DFT results

gallium nitride (GaN), F atom occupying a N lattice site, charge +1, spin 1/2, about Cs symmetry, nucleus: N with 4 Ga at 1.94 to 1.95 Å, 1.95 Å from the atom with the most spin | HSE (remark: this charge is never the stable one) | integrated p spin density inside the atomic PAW sphere: 0.042 electrons
β-Si3N4 (P63/m), C–Al complex (C_N–Al_Si), charge +1, spin 1/2, on the N site with 3 Si at a mean 1.73 Å, about C1 symmetry, nucleus: N with 2 Si at 1.71 Å and 1 Al at 1.79 Å, 3.07 Å from the atom with the most spin | HSE | integrated p spin density inside the atomic PAW sphere: 0.038 electrons
low quartz (SiO2), H–N complex (H_i–N_O), charge +1, spin 1/2, about C1 symmetry, nucleus: O with 2 Si at 1.59 to 1.63 Å, 2.62 Å from the atom with the most spin | HSE | integrated p spin density inside the atomic PAW sphere: 0.019 electrons
monoclinic HfO2 (P21/c), interstitial C, charge -1, spin 1/2, about C1 symmetry, nucleus: O with 3 Hf at 2.03 to 2.15 Å, 2.65 Å from the atom with the most spin | HSE (remark: this charge is never the stable one) | integrated p spin density inside the atomic PAW sphere: 0.028 electrons